DFT results

## tungsten carbide (No. 187), unsupported nanowire of diameter 0.61 nm with its axis along [0001], made, 8 atoms/cell, cell formula W4C4
RPBE on rescaled r2SCAN geometries results
remark: partly reconstructed from the ideal cut; functionals differ widely on its moments
density of states at the Fermi level: 0.440 states/(eV atom)

## gas-phase reaction between WOCl4 and BH3 yielding the addition product WH(BH2O)Cl4
PW6B95-D3(BJ)//ωB97X-D3(BJ) results
remark: not checked against measurements
ΔH_TS (298 K, singlet, step 1 of 2, vs. separated reactants): -3.0 kJ mol⁻¹

## phosphosilicate glass with one P to eight Si (modelled as Si32P4O74), reaction P-O + NH3 → P-NH2 + H-O of one molecule with one P-O bond, at one 1.57 Å bond picked as typical, with the attacked P bonded to 4 O, and the leaving O to 1 P and 1 Si at an angle of 134° to the bond
transition-state theory on r2SCAN+rVV10 results
remark: not checked against measurements; the glass is a bond-switching model; the highest of 2 saddles; the H passes by way of another atom; a higher saddle may lie on the way; no tunnelling or back reaction
common logarithm of the preexponential factor A in s⁻¹ (T = 900 °C, zero-point contribution included): 10.8

## 4H-silicon carbide, complex of nitrogen in an interstitial position and titanium substituting for silicon, 4H polytype, charge -1, Cs symmetry, local vibrational mode: the 4th highest of 4, in a phonon gap
r²SCAN results
remark: its lab check passed, but had no case like this
change in harmonic vibrational frequency on ¹⁵N labelling of the ¹⁴N atom of the defect: -2.8 cm⁻¹

## Zr in place of one Ni atom 1.7 Å below the Ni/Si-terminated NiSi(111) surface, axes b < a < c, Zr relaxes off the site
rev-vdW-DF2 results
remark: this method missed its lab check on pure metals; a whole plane shifted sideways, so it may depend on the slab's size; metastable, as a structure with a displaced host atom lies lower
formation energy of substitutional Zr on the Ni site, referenced to solid Zr and ferromagnetic solid Ni: 0.66 eV

## gaseous SnEtCl3⁺, doublet, cation of: trichloro(ethyl)tin
ωB97X-D3(BJ) results
E_ZPE: 1.821 eV

## monoclinic HfO2 (P21/c), interstitial N, net spin 1 μB at charge 0 and 0 μB at charge -1
r²SCAN results
remark: this method missed its lab check
transition level ε(0/1-) measured from the VBM: 1.85 eV
transition level ε(0/1-) measured down from the CBM: 2.73 eV

## an isolated pair of neutral H and Sn atoms, lowest electronic state found, relative to the separate atoms
scalar-relativistic ωB97M-V results
remark: not checked against measurements
interaction potential at an internuclear distance of 0.05 Å: 9350.0 eV
interaction potential at an internuclear distance of 0.07 Å: 5837.4 eV
interaction potential at an internuclear distance of 0.1 Å: 3391.3 eV
interaction potential at an internuclear distance of 0.125 Å: 2343.5 eV
interaction potential at an internuclear distance of 0.15 Å: 1706.7 eV
interaction potential at an internuclear distance of 0.2 Å: 1014.9 eV

## surface decomposition of SiH2CH3* to SiHCH3* + H* on the Si termination of Mo3Si(110)
rev-vdW-DF2 results
remark: this method missed its lab check; the top lies below the separated reactants or products
activation energy (E_a) relative to the adsorbed reactant state: 0.09 eV

## an adlayer of NH on Mo/Si-terminated tetragonal MoSi2(110), 1.25 nm² cell
RPBE//rev-vdW-DF2 results
remark: not checked against measurements
adlayer formation energy per adsorbate at 0.8/nm², with gaseous NH3 and H2 as reference states: -0.40 eV
adlayer formation energy per adsorbate at 2.4/nm², with gaseous NH3 and H2 as reference states: -0.29 eV
adlayer formation energy per adsorbate at 5.6/nm², with gaseous NH3 and H2 as reference states: 0.05 eV
adlayer formation energy per adsorbate at 8.0/nm², with gaseous NH3 and H2 as reference states: 0.22 eV

## BuSH adsorbed on bare Cu(111), associative (non-dissociative) adsorption at 1.14 nm⁻²
rev-vdW-DF2 results
min. d(S–Cu), adsorbate S to surface Cu: 2.37 angstrom

## breaking of the silicon–silicon bond in SiH3-SiH3 (a molecular model of silicon) by the HF2⁻ ion in water, associative attack at 1 molar etchant, with 3 more water molecules included explicitly
DLPNO-CCSD(T)/CBS//B3LYP-D4 plus ωB97M-V/SMD solvation results
remark: this method missed its lab check
Δ‡G at 25 °C (greatest increase from the reactants or any preceding local minimum): 102.7 kJ mol⁻¹
log₁₀(k_TST/s⁻¹) per bond (25 °C, [etchant] = 1 M): -5.2

## vapor-phase TiCl3(OSiH3) splitting into neutral TiCl3 and SiH3O fragments
CCSD(T)//ωB97X-D3(BJ) results
remark: not checked against measurements; some of this molecule's thresholds have a large triples correction
D_0: 4.98 eV

## zirconium (No. 194), nitrogen in an interstitial position, at 1 bar N2, assuming no compound formation
r²SCAN results
remark: this method missed its lab check on heats of solution; beyond the dilute limit, so only a formal value
log10 of the nitrogen solubility (atoms per host atom) at 100 °C: 51.7
log10 of the nitrogen solubility (atoms per host atom) at 400 °C: 26.7
log10 of the nitrogen solubility (atoms per host atom) at 800 °C: 15.2

## amorphous InGaZnO_x (In/Ga/Zn molar ratio 1/1/2), Ga atom (bonded to 4 O; 2.88 Å from the defect) at interstitial H (charge -1; as H on metal; nearest metals Zn at 1.7 Å, In at 1.9 Å, Ga at 2.9 Å, Zn at 3.4 Å and Zn at 3.5 Å)
r²SCAN results
remark: such values missed their lab check; a learned potential made the glass; usually not the lowest form at this charge
⁷¹Ga quadrupole coupling C_Q (eQV_zz/h): -21.3 MHz
quadrupolar asymmetry: 0.46

## otherwise clean GaN(11-20), reaction H2O(g) + CH3* → OH* + CH4(g) (exchange with a surface group; the molecule's H atom bonds to the surface group's C atom, and the rest of the molecule stays on the surface) at a surface Ga atom, H adsorbed on a neighboring N atom, simulation cell of 1.14 nm²
r2SCAN+rVV10 results
remark: the saddle covers only part of the step; charges from the smooth valence density
Bader partial charge q of the Ga reaction center in the transition state: 1.60 e
Bader partial charge q of the C reaction center in the transition state: -0.50 e
Bader partial charge q of the O reaction center in the transition state: -1.27 e
Bader partial charge q of the H reaction center in the transition state: 0.41 e